At the r2SCAN level, TmCu4Ag [F-43m] (remark: 4f moments left out) shows a net magnetic moment of 0.00 μB/atom. At the r2SCAN level, Be71Cd [P-62m] shows a net magnetic moment of 0.00 μB/atom. According to r2SCAN, Ba₂IrO₆Ta [Fm3̄m, #225] has a net magnetic moment of 0.00 μB/atom. At the r²SCAN+rVV10 level, OPTh [C2/m, #12] shows a net magnetic moment of 0.00 μB/atom. According to r2SCAN, IrGa [P213] has a net magnetic moment of 0.00 μB/atom. According to rev-vdW-DF2, F₆SnZn [R3̄, #148] has a net magnetic moment of 0.00 μB/atom. According to r2SCAN, CF₄MgSm₂ [R3̄m, #166] (remark: 4f moments left out) has a net magnetic moment of 0.00 μB/atom. At the r²SCAN+rVV10 level, Hg2P3Cl [C2/c] shows a net magnetic moment of 0.00 μB/atom. According to r2SCAN, Ca₆O₈Zr [Fm3̄m, #225] has a net magnetic moment of 0.00 μB/atom. At the r2SCAN level, GdGeNi [Pnma, #62] shows a net magnetic moment of 0.00 μB/atom. According to r2SCAN, ScGeSbO6 [P-31c] has a net magnetic moment of 0.00 μB/atom. At the r²SCAN+rVV10 level, wolframite InO₄Ta shows a net magnetic moment of 0.00 μB/atom. According to r2SCAN, rock-salt AgBr [Fm-3m] has a net magnetic moment of 0.00 μB/atom. According to vdW-DF-cx, Be4TeSe3 [I-42m] has a net magnetic moment of 0.00 μB/atom. At the r2SCAN level, ordered CaZr₀.₅Ti₀.₅O₃ [R3, #146] shows a net magnetic moment of 0.00 μB/atom. At the r2SCAN level, Cu₃GdPd₂ [Imm2, #44] (remark: the magnetic order is undecided) shows a net magnetic moment of 0.00 μB/atom.